DFT results

## substrate-free ZrO2 film with a thickness of 6 cation layers, cut parallel to the (111) plane of the polar Pca21 crystal, polar axis c, with 1 × (OH⁻ added on the positive face and H⁺ added on the negative face), doped with 1 La for Zr and 1 interstitial H per 46 Å² cell, dopants in the middle layers
r2SCAN+rVV10 results
remark: not checked against measurements; sensitive to the arrangement of H; its sign can depend on which middle layer the dopants took
dopant-induced shift in the vacuum-level step ΔE_vac (P+ surface minus P− surface): -0.16 eV